DFT results

bare Cu(100) surface, reaction RuO4 → RuO3* + O*, A = 1.01 nm² per cell by r2SCAN+rVV10 → Bader charge of the reacting Cu atom at the transition state 0.14 e, Bader charge of the reacting Ru atom at the transition state 1.55 e, Bader charge of the reacting O atom at the transition state -1.06 e